When the reaction Ti(CH3CH(CH3)O)2N* + H* → Ti(CH3CH(CH3)O)N* + CH3CH(CH3)OH* on N/Ti-terminated TiN(100) is calculated with optB88-vdW//rev-vdW-DF2 (remark: this method puts whole depositions too far uphill), the reaction energy E_rxn, non-interacting separate adsorbates is 1.80 eV.

We ran r2SCAN + harmonic transition-state theory on an unbroken, regular In-O bond in the vicinity of the a-SiO2-on-a-InGaZnO4 interface (model no. 2) (0.4 Å into the amorphous SiO2 from interface 1, total charge 0, reaction: In-O + H2O → In-OH + H-O) (remark: one path at one site in one model; the bonds that change differ from those named; an end point may not be fully relaxed; the start differs between HSE06 and r2SCAN; only H's modes are counted, with one too many at the saddle; no tunnelling; not checked against measurements) and found that its KIE (k_H/k_D) of the forward reaction at 125 °C is 1.2 and its KIE (k_H/k_D) of the forward reaction at 400 °C is 1.1.

When LiCu2Si in Fm-3m, no. 225 (after r2SCAN structural relaxation) is calculated with LAK, the ρλ at constant λ is 9.17 ×10⁻¹⁶ Ω m².

We ran PBEsol (partly with r2SCAN force constants) + T-matrix and Boltzmann transport on S incorporated on the N sublattice (S_{N}) in cubic boron nitride (charge +1, defect conc. 1E20 cm-3, w/o free-carrier scattering) (remark: the same calculation in r2SCAN missed its lab check on dopants that give free carriers; the defect's scattering is probably a little low) and found that its average inverse relaxation time for phonon-defect scattering at 3 THz is 0.064 ns⁻¹, its average inverse relaxation time for phonon-defect scattering at 4 THz is 0.22 ns⁻¹, its average inverse relaxation time for phonon-defect scattering at 6 THz is 1.4 ns⁻¹, its average inverse relaxation time for phonon-defect scattering at 8 THz is 6.3 ns⁻¹, its average inverse relaxation time for phonon-defect scattering at 12 THz is 130 ns⁻¹ and its average inverse relaxation time for phonon-defect scattering at 16 THz is 99 ns⁻¹.

When a polar o-phase (Pca21) Hf0.5Zr0.5O2 (011) film with 8 layers of metal ions and vacuum on both sides ([001] polar axis, alternating Hf/Zr cation planes, OH⁻ adsorption on the positive face and H⁺ adsorption on the negative face, 3 of each per 75 Å² (1×2) cell) is calculated with r2SCAN+rVV10 (remark: not checked against measurements; it may have no barrier to the lower form; sensitive to the arrangement of H; only metastable), the vacuum level (VL) offset of the +P face with respect to the −P face is 0.07 eV.

We ran RPBE ΔSCF on r2SCAN+rVV10 geometries on a surface Ru atom (bonded to 9 Ru, and to F of the adsorbate; level with the adsorbate-free surface's top heavy atom) beside intact adsorbed SiMe3F on bare Ru(0001) (coverage 0.99 per nm²) (remark: its lab check passed, but had no case like this; at best metastable, as a reacted form is lower) and found that its E_B(Ru 3d5/2) (E_F = 0, calibrated to one experimental line) is 279.73 eV and its Ru 3d5/2 BE shift from the substrate signal is -0.27 eV.

We ran ωB97M-V//r2SCAN+rVV10 on the reaction [C2H5O]* + Hf(NMe2)4 → NMe2* + [C2H5O]Hf(NMe2)3 (Hf(NMe2)4 = tetrakis(dimethylamido)hafnium) at a full inhibitor layer of ethanol (bound by EtOH + OH* → C2H5O* + H2O; 5.4 per nm²) on amorphous Al2O3 with 7.2 OH per nm² (1.11 nm² cell) (remark: not checked against measurements; one patch of a glass that a learned potential made; the separated products may be too high; the slab has a lower form) and found that its ΔE_r for non-interacting reactants going to non-interacting products is 1.07 eV.

When *MoO2Cl2 + *H → *MoO2Cl + *HCl on Mo(321) is calculated with rev-vdW-DF2 (remark: this method puts whole depositions too far uphill), the reaction energy E_rxn, non-interacting separate adsorbates is 2.11 eV.

When perovskite SrTiO3 with 1 Ti for Sr and 1 Sr vacancy in 8 formula units (lowest arrangement found, stress-free) is calculated with GGA-PBEsol (remark: not checked against measurements), the energy relative to 0.75 perovskite SrTiO3 + 0.375 rutile TiO2 is 258.5 meV per formula unit.

When Zr incorporated on the Si sublattice (Zr_{Si}) in zinc-blende Ge0.5Si0.5 in F-43m, no. 216 (ordered structure, neutral charge state, off-center Zr, defect concentration 1×10²⁰ cm⁻³) is calculated with r2SCAN + T-matrix and Boltzmann transport (remark: this method missed its lab check; the real, disordered material conducts heat much less well), the reduction in lattice thermal conductivity at 300 K is 73 % and the extra thermal resistivity at T = 300 K is 21 m K/kW.

When gaseous ZrCl3(NH2) (name: amidotrichlorozirconium) is calculated with binary-encounter-Bethe (BEB) theory on Hartree-Fock orbitals with an ωB97M-V threshold (remark: not checked against measurements; Hartree-Fock's electronic state may differ from DFT's), the Maxwellian electron-impact ionization rate coefficient at T_e = 2 eV is 2.2e-16 m³/s, the Maxwellian electron-impact ionization rate coefficient at T_e = 3 eV is 2.3e-15 m³/s, the Maxwellian electron-impact ionization rate coefficient at T_e = 5 eV is 1.8e-14 m³/s and the Maxwellian electron-impact ionization rate coefficient at T_e = 10 eV is 1e-13 m³/s.

When an O atom (bonded to 2 In and 2 Zn at 1.92 to 2.18 Å) in amorphous In-Ga-Zn-O (In:Ga:Zn = 1:1:2) (quenched structure 5, no defects) is calculated with HSE06 on r2SCAN geometries (remark: such values missed their lab check; a learned potential made the glass), the ¹⁷O quadrupole coupling C_Q (eQV_zz/h) is -2.43 MHz.

We ran transition-state theory on r2SCAN+rVV10 on the reaction O-H* + Ru(PhEt)(Et-chd) → O-Ru(PhEt)(Et-chd·H)* (Ru(PhEt)(Et-chd) = (1-ethyl-1,4-cyclohexadiene)(ethylbenzene)ruthenium) on a-SiO2 with an OH site density of 4.1 sites/nm² (lateral cell area 1.45 nm², under 10 Pa of gas) (remark: this method missed its lab check on sticking probabilities; a higher saddle may lie on the way; a lower path may exist; an approximate top, which may be no true saddle; one patch of a glass that a learned potential made; the adsorbed and transition states count from slightly different forms of the surface; the product can fall back, so it assumes a further step that takes 1 s; the slab has a lower form) and found that its log10 of net reaction events per site per second at 150 °C, disregarding competing reactions is -0.2, its log10 of net reaction events per site per second at 250 °C, disregarding competing reactions is -3.3, its log10 of net reaction events per site per second at 350 °C, disregarding competing reactions is -5.4 and its log10 of net reaction events per site per second at 450 °C, disregarding competing reactions is -7.0.

We ran HSE on F on O's site next to N on O's site in bixbyite In2O3 in Ia-3 (charge +1, spin 1/2, about C1 symmetry, nucleus: In with 5 O at 2.09 to 2.21 Å and 1 N at 2.54 Å, 2.54 Å from the atom with the most spin) and found that its spin density integrated over the atom's Voronoi cell is 0.015 electrons, its net s-electron spin within the atom's projector augmented-wave sphere is -0.007 electrons, its N_p↑ − N_p↓ in the atom's PAW sphere is 0.002 electrons and its d contribution to the site's PAW-sphere spin magnetisation is 0.012 electrons.

When a t-ZrO2 (110) slab in vacuum (P42/nmc, 8 cation layers) (orientation given for a 3.6 × 3.6 × 5.2 Å bulk cell, uncapped film at its equilibrium in-plane lattice constants, areas referred to the as-cut film) is calculated with one-shot HSE06 on r2SCAN+rVV10 orbitals and geometries (remark: not checked against measurements; the k-mesh can miss a band edge), the mean ionization potential (IP) of the top and bottom surfaces is 8.39 eV, the mean of the top- and bottom-surface EAs is 3.33 eV and the calculated band-gap energy (counting any surface states) is 5.06 eV.

We ran r²SCAN on an interstitial Cu atom in normal-density a-SiO2 generated by bond switching (total charge +1, E_F halfway between the band edges, sample mean over cells with the metal at each cell's lowest-energy site) (remark: not checked against measurements; the glass is a bond-switching model) and found that its E_sol vs. bulk Cu is 2.12 eV and its dissolution energy with respect to a free Cu atom is -1.78 eV.